DFT results

harmonic transition-state theory on rev-vdW-DF2 gives CHCHCHCH* → CHCHCHC* + H* on Mo(110) (remark: this method missed its lab check on barriers) a log10 of the rate constant of the forward reaction in s⁻¹ at 200 °C of 8.8, a log10 of the rate constant of the forward reaction in s⁻¹ at 300 °C of 9.6, a log10 of the rate constant of the forward reaction in s⁻¹ at 400 °C of 10.2 and a log10(k_rev/s⁻¹) at 300 °C, per site at unit coverages of 5.8. harmonic transition-state theory on r²SCAN+rVV10//rev-vdW-DF2 predicts that Ru(CO)3(a) → Ru(CO)2(a) + CO(a) on the ruthenium (0001) surface (remark: the same calculation in rev-vdW-DF2 missed its lab check on barriers; only an estimate, as no saddle converged) has a log10 of the rate constant of the forward reaction in s⁻¹ at 200 °C of 10.7, a log10 of the rate constant of the forward reaction in s⁻¹ at 300 °C of 11.1, a log10 of the rate constant of the forward reaction in s⁻¹ at 400 °C of 11.4 and a log10(k_rev/s⁻¹) at 300 °C, per site at unit coverages of 9.2.